BMo₄Si (space group #124)
functional: r2SCAN
plasma frequency: 4.84 eV
rms Fermi velocity: 4.20 ×10⁵ m/s
resistivity times mean free path: 9.43 ×10⁻¹⁶ Ω m²
lowest plasma frequency: 3.92 eV
highest plasma frequency: 6.29 eV
resistivity times mean free path along best axis: 5.78 ×10⁻¹⁶ Ω m²

CaLaMg₂ (space group #123)
functional: r2SCAN
interband ε2 (0.5 eV): 83
interband ε2 (0.75 eV): 66
interband ε2 (1 eV): 32
interband ε2 (1.25 eV): 21
interband ε2 (1.5 eV): 19
interband ε2 (2 eV): 12

hR24-tungsten triboride (space group #166)
functional: r2SCAN
elastic constant (C11): 666 GPa
elastic constant (C12): 101 GPa
elastic constant (C13): 175 GPa
elastic constant (C33): 479 GPa
elastic constant (C44): 281 GPa
elastic constant (C14): 10.4 GPa

As₂O₆Tl (space group #162)
functional: r2SCAN
electrons per atom (filled shells, Tl 6s): 1.3
band centre from the valence band top (filled shells, Tl 6s): -2.78 eV
electrons per atom (filled shells, Tl 6p): 0.6
band centre from the valence band top (filled shells, Tl 6p): -3.64 eV
electrons per atom (filled shells, As 4s): 0.7
band centre from the valence band top (filled shells, As 4s): -9.92 eV

FeRh₂Ta (space group #123)
functional: r2SCAN
remark: metallic, and in good metals electrons carry most of the heat
bulk over shear modulus: 2.22
longitudinal sound speed: 5.48 km/s
transverse sound speed: 2.91 km/s
mean sound speed: 3.25 km/s
Debye temperature: 399 K
minimum lattice thermal conductivity: 1.1 W/(m K)

Au₅Bi₂Si₂ (space group #2)
functional: r2SCAN
volume: 21.7 Å³ per atom

GaMn₂O₆Zn (space group #1)
functional: r2SCAN+U
elastic constant (C24): -23.9 GPa
elastic constant (C25): -7.9 GPa
elastic constant (C26): -1.6 GPa
elastic constant (C34): -26.5 GPa
elastic constant (C35): -7.1 GPa
elastic constant (C36): -3.4 GPa

CeI₅KLi (space group #15)
functional: r2SCAN+U
energy above hull: 37 meV/atom
density: 3.75 g/cm³

Mg₂Pd₃Zn (space group #123)
functional: r2SCAN
energy of formation: -0.68 eV per atom

In₅PrRh (space group #123)
functional: r2SCAN
volume: 23.7 Å³ per atom

niobium disulfide (space group #166)
functional: r2SCAN+rVV10
states at the Fermi level: 0.63 per eV per atom

ordered Ir₂ZnSn₀.₅Ge₀.₅ (space group #123)
functional: r2SCAN
plasma frequency: 6.30 eV
rms Fermi velocity: 8.74 ×10⁵ m/s
resistivity times mean free path: 11.3 ×10⁻¹⁶ Ω m²
lowest plasma frequency: 5.72 eV
highest plasma frequency: 7.31 eV
resistivity times mean free path along best axis: 7.86 ×10⁻¹⁶ Ω m²